{"compound": "CaCr₂HfO₆", "space_group": "R3", "system": "point defect Ni_Cr (site 1 of 2), site fraction 1/8", "method": "r²SCAN+rVV10", "total spin magnetic moment of the cell [μ_B]": 0.003, "highest spin magnetic moment among all atomic sites [μ_B]": 2.491}
{"compound": "Ba₂AuSb", "space_group": "P4/mmm", "method": "r2SCAN", "unit-cell parameter a [angstrom]": 5.809, "c-axis length [angstrom]": 4.200}
{"compound": "BeHgS₂", "space_group": "I4̄2d", "method": "mBJ", "calculated maximum bandgap in the neighbourhood of the Fermi energy [eV]": 2.464, "calculated highest occupied to lowest unoccupied eigenvalue gap [eV]": 2.464}
{"compound": "ZrAuGa", "space_group": "Pnma", "method": "r²SCAN+D3(BJ)-ATM", "cell volume per atom [Å³/atom]": 17.9}
{"compound": "Ti₄SnN₂O", "space_group": "P6̄m2", "system": "point defect V_Ti× (3-fold site), supercell of 32 atoms", "method": "PBEsol", "D(E) averaged from about 0.4 eV below to about 0.4 eV above E_F [states/eV per atom]": 0.481}
{"compound": "V9Mo2", "space_group": "C2/m", "system": "(110) surface, 7.9 Å film", "method": "r²SCAN+SOC", "D(E) averaged from about 0.2 eV below to about 0.2 eV above E_F [states/eV per atom]": 1.225}
{"compound": "half-Heusler TiNiGe", "space_group": "F-43m", "method": "PBE0", "bulk modulus B [GPa]": 166}
{"compound": "CaLaNi₄Ge₂ (112̄0) surface", "space_group": "P6̄m2", "system": "film 4.1 angstroms in thickness", "method": "PBEsol", "D(E) averaged from about 0.2 eV below to about 0.2 eV above E_F [states/eV per atom]": 0.875}
{"compound": "alpha-SnO", "space_group": "P4/nmm", "system": "point defect Pb_Sn, site fraction 1/16", "method": "AM05", "D(E) averaged from about 0.4 eV below to about 0.4 eV above E_F [states/eV per atom]": 0.055}
{"compound": "TiMnS₄", "space_group": "P2/m", "system": "point defect I_S (next to 1 Mn and 2 Ti), site fraction 1/24", "method": "r2SCAN", "D(E) averaged from about 0.4 eV below to about 0.4 eV above E_F [states/eV per atom]": 0.250, "electron spin polarization in an energy window around E_F [%]": 52.56, "total spin magnetic moment of the cell [μ_B]": 19, "highest spin magnetic moment among all atomic sites [μ_B]": 3.310}
{"compound": "Ru₅Rh (100) surface", "space_group": "C2/m", "system": "film 14.1 angstroms in thickness", "method": "MACE-MPA-0 (machine-learned potential)", "E_surf [J/m²]": 2.90}
{"compound": "KIrS₂", "space_group": "P3̄m1", "method": "PET-MAD-S 1.6 (machine-learned potential)", "heat of formation [eV/atom]": -0.87}